Simulation summary

According to DFT-r2SCAN, alpha-Ti (P63/mmc) has a vibrational free energy (50 K) of 35 meV/atom, a vibrational free energy (100 K) of 33 meV/atom, a vibrational free energy (200 K) of 18 meV/atom, a vibrational free energy (298 K) of -8 meV/atom, a vibrational free energy (600 K) of -129 meV/atom and a vibrational free energy (1000 K) of -349 meV/atom.
At the DFT-r2SCAN level, MgNb2S4 (Pnnm) (at 600 K) shows a frequency below which heat is carried in 100 nm grains (50%) of 111 cm-1 and a frequency below which heat is carried in 100 nm grains (90%) of 173 cm-1.